DFT results

According to PBEsol, the (001) face of Ca₂BiF [P2₁/c] (3.4 Å thick layer) has an E_vac − E_CBM of 2.69 eV.
According to PBEsol, the (110) face of Ba₄Mg₃Ag [P4/mmm] (8.9 Å thick layer) has a surface energy σ of 0.49 J m-2.
According to LDA, a Ba-on-Rb substitution in RbKCa₂Sb₂ [P4mm] (1 out of 4) has an energy of substitution of -0.01 eV.
According to MACE-MPA-0 (machine-learned potential), Cd₂HgZn₂Se₅ [R3m] has a shear modulus (VRH average) of 15.55 GPa, a Hill-averaged Young's modulus of 41.81 GPa, a single-crystal elastic constant C11 of 68.25 GPa, a single-crystal elastic constant C12 of 32.21 GPa, a single-crystal elastic constant C13 of 29.46 GPa and a single-crystal elastic constant C33 of 84.29 GPa.
According to LDA, the (110) surface of Mg2AuAg [Fm-3m] (11.5 Å film) has a work function Φ of 4.33 eV.
According to PBEsol, the (100) surface of BaMg2O3 [Immm] (7.1 Å film) has an E_vac − E_CBM of 1.88 eV.
At the HISS level, OsGa2 [Fddd] shows a calculated minimum direct band gap of 1.756 eV.
At the HSE06 level, the (100) face of InGa₄Al [C2/m] (10.2 Å thick layer) (remark: doubtful: it includes the strain energy of another functional's geometry) shows a surface energy σ of 0.53 J m-2.
According to HSE06, the (001) face of BaIrP [Cmce] (11.5 Å thick layer) has a work function Φ of 3.89 eV.
According to HSE06, a neutral O interstitial in YSO [Cmce] (calculated in a cell of 36 atoms) has a calculated largest spacing between adjacent energy levels near the Fermi level of 2.329 eV and a calculated E_gap (HOMO-LUMO) of 2.329 eV.
At the r2SCAN+SOC level, the (010) face of BaCu₂P₄ [Fddd] (5.0 Å thick layer) shows a VBM depth below vacuum of 3.70 eV.
According to r2SCAN, an Ag-on-Rh substitution in NbRh [P4/mmm] (1 out of 16) (remark: doubtful) has an energy of substitution of 1.46 eV.
At the r2SCAN level, a C-on-B substitution in Ta₂FeB₂ [P4/mbm] (1 out of 12) shows a lattice parameter a of 5.886 Å, a c-axis lattice parameter of 3.228 Å, an avg. dopant–NN distance of 1.710 Å and a relative change in volume per atom of -0.576 %.
According to SCAN+rVV10, a neutral Ru-on-Rh antisite in RuRh2Pt6 [C2/m] (36-atom cell) has an electronic DOS in a window of about ±0.4 eV centered on the Fermi energy of 1.358 states/eV per atom.
At the r2SCAN level, the (110) surface of Hf5Rh4Zn [P4/mmm] (9.3 Å film) shows an average nearest-neighbour interatomic distance of 2.712 Å, a film thickness t from the outermost nuclear positions of 7.452 Å and a shortest interatomic distance of 2.589 Å.
At the LDA level, the (010) surface of MgPb3S3Se [Cm] (10.2 Å film) shows a calculated minimum direct band gap of 0.716 eV.